When Ti2GaSi in P63/mmc is calculated with PBE, the ΔHf is -0.31 eV per atom.
When gamma-trisilicon tetranitride in Fd-3m, #227 (-1.6% (110) biaxial strain) is calculated with r2SCAN, the calculated Eg^dir is 3.835 eV. In the lab, unstrained Si3N4 (γ, spinel, Fd-3m) shows a band gap of 5.05 eV.